[PBEsol ΔSCF on r2SCAN+rVV10 geometries] bare Ru(0001) surface, surface Ru atom (bonded to 9 Ru, and to C of the adsorbate; level with the adsorbate-free surface's top heavy atom; one of 6 alike) beside reacted GaMe3 (split into CH3Ga (on Ru) and 2 × CH3 (on Ru)), at a coverage of 0.99/nm² (remark: its lab check passed, but had no case like this; other products may be lower): E_B(Ru 3d5/2) (E_F = 0, calibrated to one experimental line) = 279.81 eV, Ru 3d5/2 chemical shift referenced to the substrate's own Ru 3d5/2 line = -0.18 eV